Within r²SCAN, LaNi2Sn2 (space group P4/nmm) (r2SCAN structure) is found to have an average carrier speed at the Fermi level of 5.04 ×10⁵ m/s.
The ligand transfer F* + Sn(acac)2 → acac* + SnF(acac), which hands acac to the added Al atom (originally bonded to 5 F) on α-AlF3(01-12) carrying one AlF3 adspecies (1.92 nm² cell) was studied in rev-vdW-DF2//r2SCAN+rVV10 (remark: not checked against measurements; the product has a lower form), where its net reaction energy including product desorption, relative to the separated reactants equals -0.46 eV and its desorption energy (E_des) of the gas-phase product equals 1.48 eV.
a stack of two antiparallel HfS2 monolayers slipping from the AbC AcB to the AbC BaC stacking sequence (under a vertical pressure of 2 GPa, sites lettered from the bottom, anions in capitals) was studied in r2SCAN+rVV10 (remark: this method missed its lab check), where its shear domain wall width (Frenkel-Kontorova model) equals 3.57 nm.
The reaction [I]* + HfCp(NMe2)3 → NMe2* + [I]Hf(C5H5)(NMe2)2 (HfCp(NMe2)3 = (cyclopentadienyl)tris(dimethylamido)hafnium) at a full inhibitor layer of iodoethane (bound by EtI → C2H5* + I*; 1.7 per nm²), less one molecule per cell, on amorphous HfO2 with 6.7 OH/nm² (1.19 nm² cell) was studied in rev-vdW-DF2//r2SCAN+rVV10 (remark: not checked against measurements; one patch of a glass that a learned potential made), where its ΔETS (vs. separated reactants) equals 0.45 eV and its activation barrier from the adsorbed state equals 1.58 eV.
Within r²SCAN, an O atom (bonded to 2 Ga and 1 Zn; 3.81 Å from the defect) (the lower in shift of 2 such) at an O vacancy holding one H (charge -1; as H on metal; the missing O was bonded to 3 Ga; nearest metals Ga at 1.4 Å, In at 2.1 Å, Zn at 2.4 Å, Ga at 3.3 Å and Ga at 3.4 Å) in amorphous multicomponent oxide with In, Ga and Zn cations in a mole ratio of 1:3:2 (remark: not checked against measurements; a learned potential made the glass; metals trap two of the electrons, and in HSE06 such forms are almost never as stable as charge +1; without the cell's charged background, about 0.2 eV higher per unit of positive charge; with the core hole its sign may differ) is found to have an initial-state O 1s core-level shift (CLS) from the mean O binding energy in the defect-free film of 0.12 eV and a ΔEB(O 1s, initial state) with respect to the same site in the defect-free cell of -0.06 eV.
Within r2SCAN+rVV10, HfCp(NMe2)3 adsorbed on Si(111), with one CH3 on each top Si atom (coverage 0.87 per nm², intact) is found to have an E_def(surface) of 0.01 eV, an adsorbate contribution to the deformation energy of 0.03 eV, a ΔE_int of the deformed adsorbate and slab of -0.58 eV and an E_ads,nl (nonlocal dispersion part of the adsorption energy) of -0.48 eV.
A free-standing 2.28 nm thick (001) film of TaP (space group I41md) (16 atomic layers, unlike faces with the top one Ta-terminated, 300 K, current along the more conductive in-plane <100> axis) was studied in RPBE on rescaled r2SCAN geometries (remark: not checked against measurements; functionals differ widely on its moments), where its G_ball/W equals 8.68 G₀/nm, its ballistic conductance normalised to cross-sectional area equals 0.293 ×10¹⁵ S/m², its (G_bal/A)/(G_bal/A)_bulk equals 5.81, its (σ/τ)/(σ/τ)_bulk at equal constant τ equals 4.54 and its ratio of majority-spin to total ballistic conductance equals 53 %.
An O atom (bonded to 1 In and 3 Ga; 3.28 Å from the defect) at interstitial H (charge -1; as H on metal; nearest metals In at 1.8 Å, In at 2.0 Å, In at 3.0 Å, Ga at 3.0 Å and Zn at 3.2 Å) in amorphous multicomponent oxide with In, Ga and Zn cations in a mole ratio of 2:1:2 was studied in r²SCAN (remark: such values missed their lab check; a learned potential made the glass; usually not the lowest form at this charge), where its ¹⁷O quadrupole coupling constant (C_Q) equals -1.90 MHz and its EFG asymmetry parameter η equals 0.58.
Within rev-vdW-DF2, AlH(N(CH3)2) adsorbed at the Al/Rh-terminated (110) face of RhAl is found to have a net QTAIM charge on the adsorbate of 0.89 e, a ΔΦ upon adsorption (1 adsorbate per 1.01 nm²) of -0.54 eV and a harmonic ν_max of the adsorbate of 2994 1/cm.
Within DD-RSH-CAM, vanadium on the indium site in rhombohedral ZnInGaO4 (space group R3m) is found to have a nearest-neighbor V-O distance (charge state +2) of 1.71 angstrom, a V displacement from the ideal lattice site, charge state +2 of 0.28 angstrom, a nearest-neighbor V-O distance (charge state +1) of 1.91 angstrom, a V displacement from the ideal lattice site, charge state +1 of 0.03 angstrom, a nearest-neighbor V-O distance (charge state 0) of 2.07 angstrom and a V displacement from the ideal lattice site, charge state 0 of 0.01 angstrom.
Within rev-vdW-DF2 on r2SCAN+rVV10 geometries, one CO molecule in a-C:H (36 at.% H, C96H54) (at one cell's lowest site, centred 2.3 Å from the nearest atom of the undisturbed glass, closest contact O to H 2.38 Å) (remark: not checked against measurements; the glass is a bond-switching model; for the intact gas, which may also react with the glass) is found to have an E_sol (vs. free gas, < 0 if bound) of -0.13 eV.
Within RPBE on rescaled r2SCAN geometries, a freestanding [010]-oriented nanowire, 0.57 nm in diameter, of orthorhombic TiSi2 (space group Fddd) (with a the shortest axis and c the longest, 15 atoms per repeat, as Ti5Si10) (remark: not checked against measurements; partly reconstructed from the ideal cut) is found to have a formation energy per atom relative to the parent bulk crystal at 0 K of 0.960 eV/atom and an excess energy normalized by the nominal surface area at 0 K of 1.54 J/m^2.
the Al-terminated TiAl(110) surface (γ phase) dosed with Ti(CH3)Cl3 and then AlH(CH3)2 during thermal ALD of TiAl (doses: 10 Pa for 2 s then 100 Pa for 10 s, with 5 s purges) was studied in a mean-field microkinetic model on rev-vdW-DF2 (worse than guessing on published processes) (remark: this model missed its lab check; growth from the precursor alone may be false; the model has no sink for the precursor's carbon, so any that stays limits growth; some by-products' volatility is assumed; saturation is unsure, as dense layers rebuild the surface; no growth of TiAl, with solid TiC favoured; that may be false, as this functional puts deposition too far uphill; not yet steady), where its net growth per cycle of aluminum at a deposition temperature of 100 °C equals -0.0092 atoms/nm² and its net growth per cycle of titanium at a deposition temperature of 100 °C equals 0.016 atoms/nm².
Within DD-r2SCAN, Ga on Si's site in alpha-quartz SiO2 (space group P3221) (net spin 1 μB at charge 0 and 0 μB at charge -1) (remark: from an extrapolated curve; such barriers missed their lab check, and real ones can be far lower) is found to have an Eb,p (classical, CC diagram, q = -1 before capture) of 0.53 eV.
an O vacancy near the interface of amorphous SiO2 on amorphous InGaZnO4 (model 2) (1.8 Å into the amorphous SiO2 from interface 1, total charge 0, reaction: Si-Si + NH3 → Si-NH2 + H-Si) was studied in RPBE (remark: one path at one site in one model; may include a change elsewhere in the stack; not checked against measurements), where its ΔEIS vs. neutral site + NH3(g) equals 0.68 eV and its energy of the reaction-path end point relative to the neutral site and NH3 at infinite separation equals -0.52 eV.
a freestanding (011)-oriented antipolar Pbca ZrO2 thin film with a thickness of 12 cation layers (indexed on a 10.1 × 5.3 × 5.1 Å cell, bare) was studied in r2SCAN+rVV10 (remark: not checked against measurements; the k-mesh can miss a band edge), where its ionisation energy (mean of both faces) equals 6.63 eV, its mean of the top- and bottom-surface EAs equals 2.48 eV and its computed VBM–CBM gap (counting any surface states) equals 4.16 eV.